Calculated properties

LAK gives substitutional niobium on the hafnium site in lithium metahafnate (space group C2/m) (25% Nb) (remark: doubtful) a net spin magnetization integrated over the cell of 1 Bohr magnetons and a largest local magnetic moment (spin contribution) of 0.729 Bohr magnetons.